Within HISS, the (010) surface of In2HfSiO7 (Cm) (4.4 Å film) is found to have a valence band maximum below the vacuum level of 7.8 eV.

Zn3Se2Te (P31m) was studied in PBEsol, where its E_f equals -0.6 eV/atom.

Within HSE06, a tellurium-for-arsenic substitution (TeAs) in CaMn2As2 (P-3m1, #164) (1 in 12) (remark: doubtful) is found to have a largest atomic spin magnetic moment of 4.373 μB.

Within PBEsol+SOC, SmRh (Pm-3m, #221) is found to have a N(E) within ~0.2 eV of E_F of 4.684 states/eV per atom, a largest atomic spin magnetic moment of 5.273 μB and a maximum absolute m_orb over all atomic sites of 2.067 μB.

Within r2SCAN, a nanosheet of TaSn2Se6 is found to have a WF of 5.3 eV.

A tungsten-for-zirconium substitution (WZr) in Hf2ZrC3 (P-1, #2) (1 in 4) was studied in r²SCAN+SOC, where its N(E) within ~0.4 eV of E_F equals 0.178 states/eV per atom.

A (010)-oriented surface of Sc2MnRh3 (Cmmm, #65) (13.1 Å film) was studied in PBEsol+DMFT, where its long-time d-shell moment in the paramagnet (maximum over sites) equals 3.859 μB and its maximum instantaneous local moment of a d shell equals 3.976 μB.

A bismuth-for-lead substitution (BiPb) in Y3PbC (Pm-3m, #221) (1 in 8) was studied in r²SCAN+SOC, where its energy of substitution equals 0.3 eV.

Within LDA, neutral magnesium on the calcium site (MgCa) in Ca2MgGa3Al4 (P-4m2, #115) (30-atom cell, from the pure elements) (remark: doubtful: it includes the strain energy of another functional's geometry) is found to have an E_form of 1.9 eV.

Within LDA, BaRh2In (R-3m, #166) is found to have a N(E) within ~0.2 eV of E_F of 0.767 states/eV per atom and an average v_F of 3.512 10⁵ m/s.

Within HSEsol, a (101)-oriented surface of CuSn4 (P4/nbm, #125) (4.3 Å film) (remark: doubtful: it includes the strain energy of another functional's geometry) is found to have a specific surface energy of 0.5 J/m^2.

Pb substituting for Al in A15 Mo3Al (Pm-3n) (1 in 8) was studied in r2SCAN, where its unit-cell edge length a equals 4.974 Å, its avg. dopant–NN distance (12 neighbors) equals 2.851 Å and its relative change in mean atomic volume equals 1.744 %.

V3InC2 (P63/mmc, #194) was studied in HSE06, where its N(E) within ~0.4 eV of E_F equals 0.442 states/eV per atom.

Within r2SCAN, the (101) surface of Ru2PtGa3 (P4/mmm) (8.6 Å film) is found to have a WF of 4.1 eV.

Within r²SCAN+SOC, a neutral Ge-on-Rh antisite (site 3 of 3) in Sr2Rh5Ge4 (Fmmm) (33-atom cell, from the pure elements) (remark: doubtful: it includes the strain energy of another functional's geometry) is found to have an E_form of 2.4 eV.

Within HISS, Re substituting for W (site 1 of 2) in TaW4Si10 (I4/mmm) (25% Re) is found to have a N(E) within ~0.4 eV of E_F of 0.147 states/eV per atom.